Simulation summary

| crystal | space group | functional | result |
|---|---|---|---|
| monoclinic RbSc(CO₃)₂ | C2/c | HSE06 | computed minimum direct energy gap 6.00 eV; computed E_g (with SOC) 5.70 eV |
| trigonal ordered Ba₀.₅Ca₀.₅BeBO₃F | P3̄c1 | HSE06 | computed minimum direct energy gap 7.99 eV; computed E_g (with SOC) 7.88 eV |
| SrSn2Se4 | Pnma | HSE06 | computed minimum direct energy gap 1.63 eV; computed E_g (with SOC) 1.40 eV; computed minimum vertical band gap in the presence of SOC 1.61 eV |
| AgAl5Se8 | P-42m | GW (G0W0@r2SCAN) | computed minimum direct energy gap 3.11 eV; renormalisation factor Z at the valence-band maximum 0.78; Z(CBM) 0.81; computed E_g (with SOC) 2.78 eV; computed minimum vertical band gap in the presence of SOC 3.07 eV |